Calculated properties

Y₁₀PN (space group P2/m) by PET-MAD-S 1.6 (machine-learned potential) → formation enthalpy -0.53 eV/atom
CsLiSe (space group P4/nmm) by rev-vdW-DF2 → theoretical bandgap 2.34 eV